V3NbAl2N2 in No. 156, -1.5% biaxial strain in the (11-20) plane
functional: PET-OMat-S (machine-learned potential)
volume: 12 Å³/atom